Simulation summary

crystal & symmetry & method & μ$_{orb}$ of Mn (spins ∥ c) [μB] & m$_{orb}$(Mn) for M ∥ a [μB] \\
\hline
Sc$_{2}$MnAl & No. 123 & r²SCAN+SOC & 0.012 & 0.011 \\